formula & space group & theory & remark & net spin moment [μ_B/atom] \\
\hline
CoNi$_2$Ga$_3$ & P-3m1, no. 164 & r2SCAN & - & 0.00 \\
GdAg12Cd5GaSn5Te12Se12 & P1 & r2SCAN+rVV10 & the magnetic order is undecided & 0.15 \\
Y2V2O7 & Fd-3m & r2SCAN+U & - & 0.18 \\
Mg$_4$Be$_7$SiTe$_{12}$ & P1, no. 1 & HSEsol & - & 0.00 \\
CrTiO$_5$ & Cc, no. 9 & r2SCAN & - & 0.00 \\
Dy5Lu3Ir2In2 & F-43m & PBEsol & 4f moments left out & 0.00 \\
TiVO$_4$(OH) & P-1, no. 2 & r2SCAN+U+rVV10 & - & 0.00 \\
K2NiF4-type K$_2$MgF$_4$ & - & r2SCAN+rVV10 & - & 0.00 \\
CaPb$_2$MgTe$_2$O$_{12}$ & I4$_1$md, no. 109 & r2SCAN+rVV10 & - & 0.00 \\
Pt$_2$B & P-3m1, no. 164 & r2SCAN+rVV10 & - & 0.00 \\
FeAuB & Cmcm, no. 63 & r2SCAN & - & 0.00 \\
BeTeO$_4$ & I-4, no. 82 & r2SCAN & - & 0.00 \\
LuScSb$_2$ & R-3m, no. 166 & r2SCAN+rVV10 & - & 0.00 \\
La$_{16}$Ga$_8$AsN$_{23}$ & P2, no. 3 & r2SCAN+rVV10 & - & 0.00 \\
Ti$_9$Pb$_2$C$_6$ & P-31m, no. 162 & r2SCAN & - & 0.00 \\
In & P4/mmm, no. 123 & r2SCAN+rVV10 & - & 0.00 \\
SrNi$_2$P$_4$ & I4/mmm, no. 139 & r2SCAN & - & 0.00 \\
BeB$_4$ & Pnma, no. 62 & r2SCAN & - & 0.00 \\
GdAg$_7$TiV$_7$O$_8$F$_{32}$ & P1, no. 1 & r2SCAN & the magnetic order is undecided & 0.14 \\
ScHfGe & P4/nmm, no. 129 & r2SCAN & - & 0.00 \\
tuite (Ca$_3$(PO$_4$)$_2$) & - & HSEsol & - & 0.00 \\
Mo2IrPt & Pmma & r2SCAN & - & 0.00 \\
Hg4Ge23 & Pm-3n & r2SCAN & - & 0.00 \\
NaCa$_{14}$B$_5$N$_{15}$ & P4/m, no. 83 & r2SCAN & the magnetic order is undecided & 0.01 \\
VS & Cmcm, no. 63 & r2SCAN & - & 0.00 \\
Ti$_6$Re$_2$Os$_3$Hg$_5$ & Pmmm, no. 47 & r2SCAN+rVV10 & - & 0.00 \\
Y$_2$Zr$_3$N$_6$ & C2/m, no. 12 & r2SCAN & - & 0.00 \\
BAsO$_3$ & P-3, no. 147 & r2SCAN+rVV10 & - & 0.00 \\
W5Al2B4 & Immm & r2SCAN & - & 0.00 \\
BaY$_2$Pd$_3$ & P4/mmm, no. 123 & r2SCAN & - & 0.00 \\
(AsF$_5$)$_{15}$(COF$_4$) & Pm, no. 6 & rev-vdW-DF2 & - & 0.00 \\
TiVB$_3$ & Cmcm, no. 63 & PBEsol & - & 0.00 \\